Simulation summary

Task: estimate the DFT (PBE) result for BaDy2CuO5 [Pnma].
Answer: formation enthalpy -2.69 eV atom⁻¹

Task: estimate the OFR2 result for orthorhombic zinc monoantimonide [#61].
Answer: formation enthalpy -0.05 eV atom⁻¹
When it is measured, the formation enthalpy is -3.6 kcal/mol (298 K).